H_fcc/Ru(0001) at θ_H = 1, N atom (in C16H40N4Ta, which has no bond to the surface; bonded to 2 C and Ta; one of 2 alike) of reacted Ta(NtBu)(NEt2)3 (turned into C16H40N4Ta (with H from the slab, with no bond to the surface)), adsorbed at a surface density of 0.63 × 10¹⁴ per cm² by RPBE ΔSCF on r2SCAN+rVV10 geometries (remark: its lab check passed, but had no case like this; other products may be lower; the hole is probably overscreened in this small cell; a charge-transfer final state, so the main line may lie higher) => N 1s core-level binding energy relative to E_F (calibrated against one experimental peak) 398.82 eV
S diffusion along the coincidence interface of Rh(111) with O-terminated α-quartz SiO2(0001), matched at 13:4 surface cells, rotated by 13.9°, SiO2 strained by -1.5% and -1.5% by RPBE (remark: the same calculation in r2SCAN missed its lab check; an idealized interface) => segregation energy from the Rh lattice interior, most stable bulk site as reference (negative = stable segregation) -2.07 eV
ZrO2 (polar orthorhombic, No. 29) doped with Mg and Ta on 3.12% and 6.25% of the cation sites respectively, stress-free boundary conditions, one quasirandom Zr29Ta2MgO64 simulation cell, whole-cell polarization switching that swaps polar and spacer layers by HSE06 on r2SCAN+rVV10 geometries (remark: the band's highest image may be no saddle; another path to the same state is lower) => calculated bandgap energy (at the transition state) 5.81 eV
4H-SiC (P63mc), N_i–S_C center, 4H polytype, charge +1, C1 symmetry, atom: the defect's N, with 1 C and 2 Si as neighbours by r²SCAN => single-atom spring constant k_max along the stiffest direction with all other atoms clamped 65.6 eV/Å², on-site force constant along the intermediate principal axis (all other atoms fixed) 27.5 eV/Å², lowest eigenvalue of the single-atom Hessian (all other atoms frozen) 4.29 eV/Å²
HfZrO4 (Pc), N on O's site, on the O site with 2 Hf + 1 Zr neighbours at a mean 2.11 Å, net spin 0 μB at charge +1 and 1 μB at charge 0 by HISS (remark: a lower electronic state was found; one charge is never the lowest (negative U); one vibration describes it poorly; from an extrapolated curve; such barriers missed their lab check, and real ones can be far lower) => classical electron capture barrier at charge +1 from the configuration coordinate diagram 0.05 eV, Marcus-theory energy barrier to electron capture, initial charge +1 0.02 eV
clean Mo(110), band of the torsion of CH3 bonded to three Mo (one mode per cell) at the reacting site before the step Me* → CH2* + H* (earlier: Me is adsorbed alone), computational cell 1.1 nm² in area by rev-vdW-DF2 (remark: not checked against measurements) => out-of-plane IR intensity per cell 0.0 km/mol
NiSi (Pnma), point defect O_i, with one nickel atom dislodged from its original site by r²SCAN (remark: another form may be the real one; another form has nearly the same energy) => defect relaxation volume (192-site supercell) 11.5 Å³, shortest defect–Si distance 1.73 Å, net atomic charge of the O defect atom from Bader analysis -1.77 e
the second transition state in the aqueous cleavage of the Si-O bond of Si(OH)3-OHf(OH)3 (a cluster model of a silicate of Hf) by water (helped by H3PO4), 3 further explicit waters, etchant at 1 mol/L, associative path; at this point: Si-O breaks by ωB97M-V/SMD//B3LYP-D4 => Si-O WBO (bond to leaving group) 0.21, IAO charge on the central Si atom 1.91 e, IAO charge q(O) of the leaving atom -0.83 e
Zn_Ti substitutional defect in amorphous Ti42C17N41, avg. over sites by r²SCAN (remark: not checked against measurements; a learned potential made the glass; some hops differ from the host atom's; sites were chosen for an easy hop of the host's atom) => binding energy with an adjacent titanium vacancy, positive when binding is favorable 0.19 eV
aqueous cleavage of the Si-Si bond of SiH(NH2)2-SiH3 (a cluster model of silicon-rich nitride) by water, associative reaction in pure water with 3 more waters included explicitly by LC-ωPBE-D3(BJ)/SMD//B3LYP-D4 (remark: this method missed its lab check) => free energy of adduct intermediate IM3 with respect to the isolated reactants at 25 °C -23.3 kJ mol⁻¹, Gibbs energy of the fourth transition state relative to the separated reactants (Si-Si breaks, 25 °C) 16.1 kJ/mol, G(INT4) − G(separated reactants), bond broken, new group on the center, 25 °C -18.1 kJ mol⁻¹, relative Gibbs energy of TS5 (H transfer, 25 °C, separated reactants = 0) -13.6 kJ mol⁻¹, ΔG of the product complex vs. separated reactants (25 °C) -119.0 kJ mol⁻¹
one Pb atom on free-standing monolayer 1H-MoS2 with O in place of one S of the upper face by HSE06+rVV10 on r2SCAN+rVV10 geometries (remark: not checked against measurements; assumes that the spin changes freely) => out-of-plane diffusion barrier across the sheet from the top side, from the landing site 6.01 eV, penetration barrier from below, relative to the landing site 5.83 eV
a-In–Ga–Zn–O with cation ratio In:Ga:Zn = 2:1:1, O atom (bonded to 3 In and 1 Ga; 3.01 Å from the defect) at interstitial H (charge +1; as a hydroxyl; nearest metals In at 2.5 Å, In at 2.5 Å, Ga at 2.5 Å, Ga at 2.5 Å and In at 2.9 Å) by HSE06 on r2SCAN geometries (remark: such values missed their lab check; a learned potential made the glass) => ¹⁷O quadrupolar coupling constant C_Q -4.62 MHz
dicobalt hexacarbonyl tert-butylacetylene adsorbed on bare β-Ga2O3(010), molecular adsorbate, areal density 0.73 nm⁻² by r2SCAN+rVV10 (remark: the surface is metastable, as it has a lower form) => largest adsorption-induced change in Co-Co bond length -0.025 Å
β-Si3N4 (P63/m), C on Si's site next to Ge on Si's site, net spin 1 μB at charge -1 and 0 μB at charge -2 by HSE (remark: such values missed their lab check) => E_rel (q = -1, from the q = -2 geometry) 1.84 eV, Huang–Rhys factor in charge state -1, starting from the geometry of charge state -2 34, effective phonon energy ħΩ in charge state -1, along the -1/-2 configuration coordinate 51 meV, E_rel (q = -2, from the q = -1 geometry) 1.39 eV, Huang–Rhys factor in charge state -2, starting from the geometry of charge state -1 18, effective phonon energy ħΩ in charge state -2, along the -1/-2 configuration coordinate 73 meV
zinc blende GaP (F-43m), Si_Ga–O_P center, charge +1, spin 1/2, about Cs symmetry, nucleus: O with 1 Si at 1.64 Å and 1 Ga at 2.00 Å, part of the defect, 2.96 Å from the atom with the most spin by HSE (remark: this charge is never the stable one) => smallest-magnitude principal value of the ¹⁷O hyperfine tensor -143 MHz, ¹⁷O principal hyperfine coupling constant (middle by magnitude) -145 MHz, ¹⁷O A-tensor eigenvalue of largest magnitude -158 MHz, core spin-polarisation contribution to A_iso(¹⁷O) 0.07 MHz
amorphous indium gallium oxide with an atomic In:Ga ratio of 3:1, O atom (bonded to 3 In and 1 Ga; 3.74 Å from the defect) at interstitial H (charge -1; as H on metal; nearest metals Ga at 1.6 Å, Ga at 2.9 Å, In at 2.9 Å, In at 3.0 Å and Ga at 3.2 Å) by r²SCAN (remark: such values missed their lab check; a learned potential made the glass; usually not the lowest form at this charge; the sign means little, as η is near 1) => ¹⁷O quadrupolar coupling constant C_Q 1.60 MHz, η (EFG) 0.99